First-principles data

Crystal; Case; Functional; Remark; IIR per cell (E ⊥ surface) [km/mol]
α-cristobalite SiO2(101) with 4.9 single silanols per nm²; band of the Si-O stretch of OH bonded to Hf and Si (one mode per cell) at the reacting site before the step O-HfI3* + NH3 → O-HfI2(NH2)* + HI (earlier: HfI4 binds at O-H and loses I as HI), 1.6 nm² cell; GGA-PBEsol; "not checked against measurements; less sure, as it couples to atoms that were held"; 47